When trigonal AgScZrTiTe6 (space group P312) is calculated with DFT-r2SCAN, the density is 6.02 g/cm³, the energy above competing phases is 25 meV/atom, the cohesive energy is 4.00 eV/atom and the states at Fermi level is 0.14 per eV per atom. When monoclinic Pb2MgNb2O10 (space group P2_1) is calculated with DFT-r2SCAN, the net magnetic moment is 0.0 μB/atom. When the (111) surface plane of tetragonal NiCu5Ge2 (space group P4/mmm) (no spin) is calculated with DFT-r2SCAN, the work function is 4.7 eV. We ran r2SCAN+U+rVV10 on the (0001) surface plane of trigonal MnCrHfO7 (space group P-31c) and found that its semilocal electron affinity is 6.57 eV and its semilocal ionisation energy is 9.16 eV. We ran DFT-r2SCAN on Co4ZnB4 (space group Immm) and found that its net magnetic moment is 0.0 μB/atom. When Tb6Zr6N11 (space group C2/m) is calculated with DFT-r2SCAN (remark: 4f moments left out), the net magnetic moment is 0.0 μB/atom. We ran RPBE on the (001) surface plane of tetragonal CsPt5Ga8 (space group P4/mbm) and found that its work function is 1.5 eV. When trigonal NaMnTe2 (space group P-3m1) is calculated with DFT-r2SCAN, the volume is 27 Å³/atom. When orthorhombic Si3O3N2 (space group Cmc2_1) is calculated with DFT-HSE06, the calculated least direct gap is 6.64 eV. We ran DFT-r2SCAN on cubic Mn5As4 (space group P-43m) and found that its volume is 22 Å³/atom. We ran DFT-r2SCAN on InPaO3 (space group R3m) (no spin) and found that its formation energy is -2.8 eV/atom. When monoclinic La2CoOsAl4 (space group P2_1/m) is calculated with DFT-r2SCAN, the density is 6.61 g/cm³, the energy above competing phases is 72 meV/atom, the cohesive energy is 4.85 eV/atom and the states at Fermi level is 0.41 per eV per atom.